Simulation summary

MgLa2GeO6 (space group R-3) was studied in PBE0, where its lowest Γ-point phonon frequency excluding acoustic modes (imaginary reported as negative) equals 36.65 cm⁻¹. Within DFT-r2SCAN, LaRh2B2C (space group I4/mmm) is found to have a lowest Γ-point phonon frequency excluding acoustic modes (imaginary reported as negative) of 105.3 cm⁻¹. Within DFT-PBEsol, Mg2OS (space group Pmmn) is found to have a lowest Γ-point phonon frequency excluding acoustic modes (imaginary reported as negative) of 117.0 cm⁻¹, a lattice thermal conductivity at 300 K, averaged over x, y and z of 8.696 W/m-K and a mean κ_lat of the monoisotopic crystal at T = 300 K of 8.959 W/m-K. NbAu5 (space group Cmmm) (-2.4% uniaxial strain along [001], other dimensions held) was studied in DFT-r2SCAN, where its lowest Γ-point phonon frequency excluding acoustic modes (imaginary reported as negative) equals 57.77 cm⁻¹. Within DFT-r2SCAN, Mg3Hf4Zr2 (space group P-1) (at 3 GPa) is found to have a lowest Γ-point phonon frequency excluding acoustic modes (imaginary reported as negative) of 82.05 cm⁻¹. Within DFT-PBEsol, Cs2CdCl2Br2 (space group I4/mmm) is found to have a lowest Γ-point phonon frequency excluding acoustic modes (imaginary reported as negative) of 38.50 cm⁻¹, a one-third of the trace of the high-frequency dielectric tensor of 3.209, a long-wavelength refractive index n_∞ averaged over polarisation directions of 1.791 and a birefringence Δn (n_e − n_o) of -0.004. Within SOGGA, PtB (space group P63/mmc) is found to have a lowest Γ-point phonon frequency excluding acoustic modes (imaginary reported as negative) of 106.3 cm⁻¹. MgCuSe2 (space group Cm) was studied in DFT-PBEsol, where its lowest Γ-point phonon frequency excluding acoustic modes (imaginary reported as negative) equals 44.57 cm⁻¹.